Computed values

At the r2SCAN level, Cd-site W (W_Cd) in tetragonal Cu2CdSnTe4 in #121 (1 in 4) (remark: doubtful: the moment doesn't fit the electron count, so bands are partly filled on this k-mesh) shows a total magnetic moment per cell of 1.179 μB and a maximum atom-resolved spin moment of 0.821 μB.